First-principles data

Crystal  Case  Method  Remark  Stable charge state at the VBM of amorphous InGa₃Zn₂O₈ [e]  Most stable charge state when EF lies at the CBM of a-InGa₃Zn₂O₈ [e]
C_O + H near the interface of amorphous HfO₂ on amorphous InGa₃Zn₂O₈  1.9 Å into the amorphous InGa3Zn2O8 from interface 1  TASK  one site in one model; shallow levels aren't counted; the passivant doesn't stay bonded at the defect; includes a wider rearrangement of the stack  7  -1